{"formula": "a-SiO₂ (1.4 free OH nm⁻²)", "case": "etch step (*O)3SiF + HF(g) + H2O(g) → (*O)2SiF2 + *OH + H2O(g) (HF breaking the Si-O back bond, with H2O as the proton's relay), 1.45 nm² slab cell, reaction at the Si with starting bonds of 1.58 Å to F and 1.63, 1.63 and 1.65 Å to O, of which the 1.65 Å one is cleaved", "xc": "HSE06-D3(BJ)//r2SCAN+rVV10", "remark": "one patch of a glass that a learned potential made; one site of one small amorphous model; other bonds change too; the saddle covers only part of the step; the surface is metastable, as it has a lower form", "calculated gap between the highest occupied and lowest unoccupied levels of the thin slab at the TS, including surface states [eV]": 6.63}
{"formula": "β-Si₃N₄(0001) functionalized with 6.0 NH₂ and 6.0 NH per square nanometer", "case": "reaction N-SiBr3* + NH3 → N-SiBr2(NH2)* + HBr (co-reactant's ligand exchange; following N-H* + SiBr4 → N-SiBr3* + HBr; the grafted Si is bonded to one NH of the surface), lateral cell size 1.50 nm²", "xc": "HSE06-D3(BJ)//r2SCAN+rVV10", "calculated initial band gap E_g of the thin slab with its surface states [eV]": 4.00, "highest occupied level of the slab relative to the vacuum level before the reaction [eV]": -5.50, "position of the initial slab's lowest empty electronic state relative to E_vac [eV]": -1.50, "calculated post-reaction bandgap of the thin slab with surface states included and any volatile product desorbed [eV]": 4.40, "slab HOMO energy vs. vacuum after reaction (any gas-phase product removed) [eV]": -5.47, "lowest unoccupied energy level of the product slab with respect to vacuum, without any gaseous by-product [eV]": -1.07}